Within r2SCAN+rVV10, the reaction O-VOCl2* + H2O + H2O → O-VOCl(OH)* + HCl + H2O (co-reactant's ligand exchange; following O-H* + VOCl3 → O-VOCl2* + HCl; the grafted V is bonded to one O of the surface) on α-cristobalite SiO2(101) with 4.9 single silanols per nm² (1.63 nm² cell) is found to have a lower bound on the imaginary frequency of the transition state of 34 cm^-1. Within r2SCAN+rVV10, the etch step (*Si)SiCl3 + *Ge-Cl → *Si-*Ge + SiCl4(g), where the two that stay were already bonded before the step (SiCl4 leaving, with a neighbour's Cl; once the site has reacted with 2 HCl) on dimerized Si0.5Ge0.5(100)-(2×1) with all dimer atoms singly capped by chlorine (starting coordination of the Si site: 3 Cl at 2.04, 2.04, 2.04 Å + 1 Si at 2.38 Å, scissile bond 2.38 Å, A_cell = 1.22 nm²) (remark: includes the strain of a crowded layer; one random arrangement of the alloy; so low a frequency is only rough) is found to have a lower bound on the imaginary frequency of the transition state of 127 cm^-1. The etch step (*Ge)2(*GeH)Ge(OCH3) + HF(g) → (*Ge)2GeF(OCH3) + *GeH2 (HF breaking the Ge-Ge dimer bond) on H/Ge(100)-(2×1) with H-Ge-Ge-H dimers (1.28 nm² surface cell) was studied in r2SCAN+rVV10 (remark: so low a frequency is only rough), where its lower bound on the imaginary frequency of the transition state equals 147 cm^-1. Within r2SCAN+rVV10, the reaction Si(SiH3)4(g) → Si(SiH3)3* + SiH3* (dissociative adsorption) at two bonded surface atoms (bare Si and bare Si) on otherwise hydrogen-covered (110) surface of silicon (1.25 nm² supercell) (remark: so low a frequency is only rough) is found to have a lower bound on the imaginary frequency of the transition state of 108 cm^-1. Within r2SCAN+rVV10, the etch step (*N)2(*NH)SiH + HF(g) + HF(g) → (*N)2SiHF···*NH2 + HF(g) (HF adding across the Si-N back bond (to *NH), with a second HF as the proton's relay) on β-Si3N4(0001) with 6.0 Si-H and 6.0 NH per nm² (1.50 nm² cell) (remark: so low a frequency is only rough) is found to have a lower bound on the imaginary frequency of the transition state of 163 cm^-1. Within r2SCAN+rVV10, the etch step *GaF2 + F2(g) → *GaF2-F + F (on 1 P), where F is shared with Ga (F2 splitting its F-F bond; once the site has reacted with 2 F2) on clean (110) facet of GaP (1.25 nm² surface cell) (remark: the molecule first splits at other atoms; the saddle covers only a later part of the step; so low a frequency is only rough) is found to have a lower bound on the imaginary frequency of the transition state of 110 cm^-1.